Calculated properties

r2SCAN+rVV10 run on monoclinic Cs4 I13 Os1 Pr6(111) slab (C2/m) finished: surface energy per unit area = 0.24 J m-2
r2SCAN+rVV10 run on orthorhombic Ba2 Mg1 Se3(101) slab (Pnma) finished: surface energy per unit area = 0.62 J m-2
DFT (r2SCAN) run on rhombohedral Hf2 N4 O1 Sc1 Sr2(10-14) slab (R3m) finished: surface energy per unit area = 1.28 J m-2
r2SCAN+rVV10 run on tetragonal Li1 Rb1 Se1(001) slab (P4/nmm) finished: surface energy per unit area = 0.22 J m-2
r2SCAN+rVV10 run on orthorhombic Ge2 N2 O1(010) slab (Imm2) finished: surface energy per unit area = 1.61 J m-2
r2SCAN+rVV10 run on trigonal In1 O6 Pa2(0001) slab (P-3m1) (remark: may be polar) finished: surface energy per unit area = 1.26 J m-2
DFT (r2SCAN) run on tetragonal Si2 Ti1 Zr2(100) slab (P4/mbm) finished: surface energy per unit area = 2.11 J m-2
DFT (r2SCAN) run on ScNb2O6 (P21/c), (11-1) surface finished: surface energy per unit area = 0.73 J m-2
DFT (LDA) run on orthorhombic Al6 Ni3 Ru2(100) slab (Immm), NSP calculation finished: surface energy per unit area = 2.12 J m-2
r2SCAN+rVV10 run on monoclinic Al1 In7 S8(102) slab (Pm) finished: surface energy per unit area = 0.70 J m-2
r2SCAN+rVV10 run on cubic Al2 Ir4 Sb3 Ta3(100) slab (P-43m) finished: surface energy per unit area = 2.40 J m-2
DFT (r2SCAN) run on Ca5Ga19Si (I4), (312) surface finished: surface energy per unit area = 0.64 J m-2
DFT (r2SCAN) run on CsAlAs2Se5 (P1), (101) surface (remark: perhaps lowered by a distortion) finished: surface energy per unit area = 0.22 J m-2
DFT (r2SCAN) run on monoclinic Al4 Ga2 Mg2 O11(201) slab (C2/m) finished: surface energy per unit area = 1.11 J m-2
r2SCAN+rVV10 run on Ba4HfBi4 (P-43n), (211) surface (remark: may be polar) finished: surface energy per unit area = 0.73 J m-2
DFT (r2SCAN) run on tetragonal Al1 Fe1(001) slab (P4/mmm) finished: surface energy per unit area = 2.54 J m-2
DFT (r2SCAN) run on monoclinic Ga16 In7 N24 Tl1(13-1) slab (Pm) finished: surface energy per unit area = 1.68 J m-2
DFT (r2SCAN) run on antiperovskite Mn3NiN (Pm-3m), (100) surface finished: surface energy per unit area = 1.49 J m-2
DFT (r2SCAN) run on orthorhombic Ni1 O2 Sr1(001) slab (Pnma), NSP calculation finished: surface energy per unit area = 0.77 J m-2
r2SCAN+rVV10 run on tetragonal Se1 Sn4 Sr3(110) slab (I4/mcm) finished: surface energy per unit area = 0.72 J m-2
r2SCAN+rVV10 run on monoclinic Be3 Cd4 S8 Zn1(100) slab (C2) finished: surface energy per unit area = 0.79 J m-2
DFT (r2SCAN) run on cubic Cd1 In4 S4 Se4 Zn1(110) slab (F-43m) (remark: may be polar) finished: surface energy per unit area = 0.51 J m-2
DFT (r2SCAN) run on Ca6RhCu3Zn2As6 (P-62m), (0001) surface finished: surface energy per unit area = 1.05 J m-2
r2SCAN+rVV10 run on Mg4As2O (I4/mmm), (110) surface finished: surface energy per unit area = 1.04 J m-2